TaSi2 [P6222], Zr migration by the vacancy mechanism, on Ta's site, paired with a vacancy of Ta by RPBE on r2SCAN geometries (remark: not checked against measurements) -> impurity–vacancy binding energy (positive if attractive) 0.10 eV
CH2CH(CH2)NH surface species on a NiAl(100) slab with aluminum termination by rev-vdW-DF2 -> d_min(C–Al), adsorbate C to surface Al 2.03 Å, d_min(N–Al), adsorbate N to surface Al 2.00 Å, carbon–carbon bond length in the adsorbate 1.53 Å, internal C-N bond length of the adsorbate 1.53 Å